Computed values

Calculations on La3SnO6 in R-3, rhombohedral with r²SCAN yield a first-order pressure coefficient of the electronic gap of -30.1 meV/GPa, a calculated band gap volume deformation potential of 3.51 eV, a calculated change in the smallest direct energy gap per unit volumetric strain of 2.72 eV and a bulk modulus −V(∂P/∂V) of 116 GPa.
With r2SCAN+rVV10, we obtain for SrCa2P2 in P-3m1, trigonal a first-order pressure coefficient of the electronic gap of -32.4 meV/GPa, a calculated band gap volume deformation potential of 1.41 eV, a calculated change in the smallest direct energy gap per unit volumetric strain of 0.24 eV and a bulk modulus −V(∂P/∂V) of 43.7 GPa.
With r²SCAN, we obtain for Ba3Te2O9 in P63/mmc, hexagonal a first-order pressure coefficient of the electronic gap of 40.3 meV/GPa, a calculated band gap volume deformation potential of -3.03 eV, a calculated change in the smallest direct energy gap per unit volumetric strain of -3.03 eV and a bulk modulus −V(∂P/∂V) of 75.0 GPa.
Calculations on CoCr2Se4 in C2/m, monoclinic with r²SCAN yield a first-order pressure coefficient of the electronic gap of -38.0 meV/GPa, a calculated band gap volume deformation potential of 2.53 eV, a calculated change in the smallest direct energy gap per unit volumetric strain of 2.20 eV, a volume dependence of the magnetic moment, ∂ln m/∂ln V of 0.41 and a bulk modulus −V(∂P/∂V) of 66.7 GPa.